## tetragonal ordered Sr<sub>0.5</sub>Ca<sub>0.5</sub>SnO<sub>3</sub> (P4/mmm, tetragonal)
SevenNet-l3i5 (machine-learned potential) results
remark: without LO-TO splitting
maximum zone-center phonon frequency (no LO-TO splitting): 744 cm⁻¹

## rhombohedral LiSbS<sub>3</sub> (R3c, rhombohedral)
PET-OMAD-S (machine-learned potential) results
remark: without LO-TO splitting
maximum zone-center phonon frequency (no LO-TO splitting): 337 cm⁻¹